[MACE-MPA-0 (machine-learned potential)] Pb6S2Se3Te [P-3m1], neutral Se vacancy (site 1 of 2), 48-atom cell, from the pure elements: ΔEf = 1.8 eV
[PBEsol] Ba1 O8 Ti1 V2 [No. 12], neutral point defect v_Ba, 48-atom cell, from the pure elements (remark: doubtful: the cell isn't fully relaxed): ΔEf = 10.8 eV
[MACE-MPA-0 (machine-learned potential)] Ga7P6Sb [R3m], neutral Ga-on-P antisite (site 2 of 6), 42-atom cell, from the pure elements: ΔEf = 1.5 eV
[OFR2] InAl3P3As [Cm], neutral In vacancy, 48-atom cell, from the pure elements (remark: doubtful: it includes the strain energy of another functional's geometry): ΔEf = 4.4 eV